Simulation summary

crystal, symmetry, case, method, on-site force constant of Fe (softest direction) [eV/Å²], on-site force constant of Fe (intermediate direction) [eV/Å²], on-site force constant of Fe (stiffest direction) [eV/Å²]
wurtzite AlN, P63mc, "interstitial Fe, charge +2", GGA-PBEsol, 20.3, 28.7, 28.7
β-silicon nitride, -, "Fe on the Si site, charge -1, 5 unpaired electrons", r²SCAN, 20.6, 23.1, 27.4